Calculated properties

crystal & system & functional & remark & result \\
\hline
single Co adatom on the Cu(111) surface whose outermost layer is one-quarter Zr & - & transition-state theory on RPBE with r2SCAN+rVV10's prefactor & not checked against measurements; the adatom is metastable, as it's lower once it enters or rearranges the surface; functionals disagree on its spin; the added element's arrangement is assumed; the prefactor is assumed, and may be tenfold off & exchange rate per path with a surface atom at 25 °C 27000 s⁻¹; exchange rate per path with a surface atom at 100 °C 1.2e+06 s⁻¹; exchange rate per path with a surface atom at 250 °C 9.3e+07 s⁻¹; exchange rate per path with a surface atom at 400 °C 1e+09 s⁻¹ \\
a bilayer of α-In2Se3-type Ga2Te3 (fourfold side down) in AbBcA CaAbC stacking & sites lettered from the bottom, anions in capitals & r2SCAN+rVV10 & not checked against measurements; rough, as the gap is nearly or fully closed; a layer's own planes slip at some shifts, so it may keep its form only by symmetry & VBM energy at 0.30 of the Γ→M path referenced to the vacuum level above -5.384 eV; VBM weight on layer 1 from the bottom 0.00 %; VBM weight on layer 2 from the bottom 100 %; E_CBM(M) − E_vac (top side) -5.393 eV; fraction of the CBM probability density in layer 1 from the bottom 90 %; fraction of the CBM probability density in layer 2 from the bottom 10 % \\
In-Ga-O in the amorphous phase (In:Ga at. ratio 1:2) & Ga atom (neighbours O at 1.87, 1.88, 1.91 and 1.98 Å; H at 1.80 Å; nearest metal In at 3.05 Å; 1.8 Å from the defect) at interstitial H (charge -1; as H on metal; nearest metals Ga at 1.8 Å, In at 2.1 Å, In at 2.4 Å, In at 3.3 Å and Ga at 3.5 Å) & HSE06 ΔSCF on r2SCAN geometries & not checked against measurements; a learned potential made the glass; usually not the lowest form at this charge; includes a lasting rearrangement of the glass; without the cell's charged background, about 0.2 eV higher per unit of positive charge & E_B(Ga 2p) − ⟨E_B(Ga 2p, defect-free film)⟩ -0.44 eV \\
GaN(0001), with NH2 on three in four of the top Ga atoms and NH3 on the rest, after replacing 5.7 NH2 per nm² by Cl & reaction NH2(surface) + HCl(g) → Cl(surface) + NH3(g), 1.05 nm² cell & HSE06//r2SCAN+rVV10 & not checked against measurements; the polar slab has an unscreened field & mean ΔE_rxn from zero up to this coverage -0.98 eV; mean differential reaction energy over the coverage step from 2.9 per nm² to this coverage -0.82 eV \\